DFT results

## hydroxylated α-cristobalite SiO₂(101) (single silanols, 4.9 OH/nm²), N atom (in C7H12HfNS; bonded to 2 C and Hf) of the adsorbed product of the step O-Hf(C5H5)(NMe2)2* + H2S → O-Hf(C5H5)(NMe2)(SH)* + HNMe2 (earlier: HfCp(NMe2)3 binds at O-H and loses NMe2 as HNMe2), 0.61 nm⁻² coverage
r2SCAN ΔSCF on r2SCAN+rVV10 geometries results
remark: its lab check passed, but had no case like this; the product may have lower forms
nitrogen 1s ionisation energy referred to the adsorbate-free surface's vacuum level after calibration against a single measured line: 403.42 eV

## ZrSiO4 in I41/amd, vacancy of Zr, charge -3, spin 1/2, about Cs symmetry, nucleus: Zr with 8 O at 1.97 to 2.38 Å, 2.37 Å from the atom with the most spin
HSE06 results
remark: this charge is never the stable one; the state is in doubt; the isotropic part lacks core polarization
b(⁹¹Zr) (axial hf coupling, A∥ = a + 2b): 0.34 MHz

## PtAl₂ in Fm-3m, V_Pt–Cl complex, relative to the defect-free crystal, Cl adjacent to 8 Al, HCl as Cl source and H₂ as by-product, pure Pt as reservoir for the removed Pt
r2SCAN results
remark: not checked against measurements
solution energy E_sol excluding zero-point energy: 3.05 eV
ZPE-corrected solution energy: 3.02 eV

## gas-phase reaction [Ca(OMe)2]2 → 2 Ca(OMe)2
a collision-limit estimate on CCSD(T)//PBE0-D3(BJ) results
remark: not checked against measurements
log10 of the upper limit to the high-pressure-limit rate constant (s⁻¹) at 200 °C: -9.7
log10 of the upper limit to the high-pressure-limit rate constant (s⁻¹) at 300 °C: -4.9
log10 of the upper limit to the high-pressure-limit rate constant (s⁻¹) at 400 °C: -1.6

## clean ruthenium (0001) surface, reaction HfCp(NMe2)3 → C11H22HfN3* + H* (by C-H scission; HfCp(NMe2)3 = (cyclopentadienyl)tris(dimethylamido)hafnium) at a full inhibitor layer of aniline (bound by aniline → C6H6N* + ½ H2; 1.9 per nm²), less one molecule per cell,, in-plane cell area 1.57 nm², pressure of the gas 10 Pa
transition-state theory on r2SCAN+rVV10 results
remark: not checked against measurements; with estimated vibrations
log10 of the site-normalised net rate (s⁻¹) at 150 °C, parallel reactions not considered: 4.1
log10 of the site-normalised net rate (s⁻¹) at 250 °C, parallel reactions not considered: 4.1
log10 of the site-normalised net rate (s⁻¹) at 350 °C, parallel reactions not considered: 4.0

## gaseous YOCl, name: chlorooxoyttrium
ωB97M-V without VV10//ωB97X-D3(BJ) results
remark: not checked against measurements
orientationally averaged static electronic polarizability: 7.60 Å³

## a-InGaZnO₄ (low density, 5.24 g/cc), O atom (neighbours Ga at 1.85 Å (which has 4 O), Zn at 1.98 Å (4 O), Zn at 2.00 Å (4 O), Zn at 2.29 Å (4 O); 2.15 Å from the defect) at an O vacancy (charge +2; the missing O was bonded to 1 Ga and 2 Zn; nearest metals Zn at 1.9 Å, Zn at 2.0 Å, Ga at 2.2 Å, Zn at 3.3 Å and Ga at 3.5 Å), 1 eV line broadening, absolute energy scale set by the measured peak of ZnO
r2SCAN with half a core hole results
remark: not checked against measurements; a learned potential made the glass
O K-edge absorption cross section at the 1st of 4 peaks: 1.31 Mb
oxygen K-edge photoabsorption cross section at peak 2 of 4: 1.12 Mb
oxygen K-edge X-ray absorption cross section at peak 3 of 4: 0.63 Mb
oxygen K-edge X-ray absorption cross section at peak 4 of 4: 0.46 Mb

## decomposition of adsorbed CNH to adsorbed NH and adsorbed atomic carbon on Si-terminated CoSi₂(111)
harmonic transition-state theory on rev-vdW-DF2 results
remark: this method missed its lab check on barriers; the surface itself rearranges
log10 kf(200 °C) in s⁻¹: -5.7
log10 kf(300 °C) in s⁻¹: -2.8
log10 kf(400 °C) in s⁻¹: -0.8
log10 of the reverse rate coefficient in s⁻¹ per surface site at 300 °C, for unit coverages of the reacting species: 8.0

## aqueous half-reaction [RuF3(OH)(H2O)2] + e⁻ ⇌ [RuF3(OH)(H2O)2]⁻
ωB97M-V/SMD//B3LYP-D4 with no outer waters and a literature proton hydration energy results
remark: this method missed its lab check; the method's mean absolute error on like measurements is 0.49 V
standard reduction potential on the SHE scale: 0.65 V

## Ge(110) surface with Cl termination, reaction H2(g) + Cl* → H* + HCl(g) (exchange with a surface group; the two bonds swap partners) at a surface Ge atom, 1.36 nm² simulation cell
RPBE//r2SCAN+rVV10 results
remark: not checked against measurements; a higher saddle may lie on the way; includes the strain of a crowded layer
activation barrier from the adsorbed state: 1.77 eV
ETS − E(separated reactants): 1.74 eV
reverse activation energy from the adsorbed products: 1.92 eV

## wurtzite GaN alloyed with Zn and Zr at 16.7% and 16.7% of the cation sites, respectively, 0 GPa, Ga₃₂Zn₈Zr₈N₄₈ quasirandom supercell, single configuration
HSE06 results
remark: not checked against measurements
square of the thickness-mode electromechanical coupling factor kt: 7.7 %

## VSi₂ in P6₂22, Ti at the Si position (Ti_Si)
r2SCAN + defect scattering theory results
remark: not checked against measurements; only the initial slope, as a whole at.% may add far less
direction-averaged residual resistivity per atomic percent in the dilute limit: 46.2 μΩ cm per at.%
specific residual resistivity along the a axis (dilute limit): 56.1 μΩ cm per at.%
Δρ0,c per at.% in the dilute limit: 26.3 μΩ cm per at.%

## otherwise H-covered Si(110), band of the bend of SiH bonded to three Si (4 modes per cell) at the reacting site after the step Cl* + H* → HCl(g) (at two bonded surface atoms (Ge-Cl and Ge-H)), 1.3 nm² cell
PBEsol results
remark: not checked against measurements; the product may have lower forms
surface-normal component of the infrared intensity per cell: 1.6 km/mol

## oxygen vacancy near the a-HfO₂/a-InGa₃Zn₂O₈ interface, 2.5 Å into the amorphous InGa3Zn2O8 from interface 1, total charge +2, reaction: H in the O vacancy + H on a nearby anion → the vacancy + H2
r2SCAN results
remark: one path at one site in one model; not checked against measurements
barrier for the forward reaction: 0.51 eV
reverse energy barrier: 0.12 eV
energy difference between final and initial states, E_f − Ei: 0.39 eV

## bare α-Al2O3(0001), surface Al atom (bonded to 3 O, and to O of the adsorbate; 0.3 Å above the adsorbate-free surface's top heavy atom) beside intact adsorbed H2O, coverage 0.73 per nm²
r2SCAN ΔSCF on r2SCAN+rVV10 geometries results
Al 2p3/2 core-level shift with respect to the substrate line: 0.10 eV
initial-state Al 2p3/2 chemical shift referenced to the substrate signal: -0.42 eV
final-state contribution to the Al 2p3/2 core-level shift relative to the substrate peak: 0.52 eV

## adsorbed PF₃ on bare Cu(111), molecular adsorption, coverage 1.14 nm⁻²
rev-vdW-DF2 results
shortest P(adsorbate)-Cu(surface) bond length: 2.19 Å

## wurtzite GaN in P63mc, Cr on Ga's site, charge +1, spin 1, about C3v symmetry, nucleus: Ga with 4 N at 1.94 to 1.95 Å, 5.52 Å from the atom with the most spin, mean of 3 alike
r2SCAN on HSE06 geometries results
∫(ρ↑ − ρ↓) dV over the atom's Voronoi cell: 0.000 electrons

## HCOOH adsorbed on Rh(211) precovered with 1.7 hfac per nm², 1.78 nm² cell, hfac: hexafluoroacetylacetonate
RPBE//rev-vdW-DF2 results
remark: the same calculation in rev-vdW-DF2 missed its lab check on clean surfaces; the search may have missed a lower arrangement of the layer
energy of adsorption (negative = exothermic): -0.33 eV

## Ru(0001) (bare) against a-Si₃N₄ terminated by NH₂ at 4.3 per nm² and NH at 4.3 per nm², initial uptake of bis(2,4-dimethylpentadienyl)ruthenium after the inhibitor (dimethylamino)trimethylsilane (100 Pa; a full layer wherever it stays), p_precursor = 10 Pa
transition-state theory on r2SCAN+rVV10 (no better than guessing on published processes) results
remark: this method missed its lab check on sticking probabilities; first steps on ideal surfaces, not a film's selectivity; one patch of a glass that a learned potential made; the slab has a lower form; this approach missed its lab check on selectivity; uptake on Ru(0001) may be too high
log10[uptake rate on Ru(0001) / uptake rate on Si₃N₄] at 150 °C: 3.5
log10[uptake rate on Ru(0001) / uptake rate on Si₃N₄] at 250 °C: 1.2
log10[uptake rate on Ru(0001) / uptake rate on Si₃N₄] at 350 °C: -0.1

## Sn-for-Se substitution in a freestanding 1T-phase PtSe₂ monolayer
r2SCAN+rVV10 + spin-orbit coupling results
remark: an unsure charge correction; such values missed their lab check
(+1/+2) defect level above the top of the valence band: -0.79 eV
(+1/+2) defect level below the bottom of the conduction band: 2.18 eV
defect level ε(+2/+1) with respect to the vacuum level: -6.54 eV
(-2/-1) defect level above the top of the valence band: 1.79 eV
(-2/-1) defect level below the bottom of the conduction band: -0.39 eV
defect level ε(-1/-2) with respect to the vacuum level: -3.96 eV

## isolated neutral N–Ne atom pair, energy: CM frame, scattering: classical, potential: repulsive part, state: lowest found
scalar-relativistic MP2 results
remark: not checked against measurements
diffusion cross section at 100 eV: 1.44 Å²
diffusion cross section at 300 eV: 0.768 Å²
diffusion cross section at 1000 eV: 0.323 Å²
diffusion cross section at 3000 eV: 0.111 Å²

## oxygen vacancy near the a-HfO₂/a-SiO₂ interface, 0.3 Å into the amorphous HfO2 from interface 1, total charge +2, reaction: H in the O vacancy + H on a nearby anion → the vacancy + H2
HISS results
remark: one path at one site in one model; may include a change elsewhere in the stack; not checked against measurements
barrier for the forward reaction: 2.19 eV
reverse energy barrier: 1.72 eV
energy difference between final and initial states, E_f − Ei: 0.48 eV

## Ce-doped monoclinic HfO₂ (P21/c) with 6.25% of cation sites substituted, in-plane lattice fixed to the polar phase's (111) plane at +2% biaxial strain, most stable orientation of this phase, one Hf₃₀Ce₂O₆₄ special quasirandom structure
HSE06 on r2SCAN+rVV10 geometries results
remark: not checked against measurements
top of the occupied states relative to that of the polar orthorhombic Pca2_1 film, anion-aligned: -0.14 eV
anion-aligned conduction band edge, with the polar Pca21 film's conduction band edge as zero: 0.16 eV

## formation of the CFClBr⁺/I⁻ ion pair in electron collisions with free CFClBrI molecules
PBE0-D3(BJ)//ωB97X-D3(BJ) results
remark: not checked against measurements
minimum energy thermochemically required for the reaction at 0 K: 6.93 eV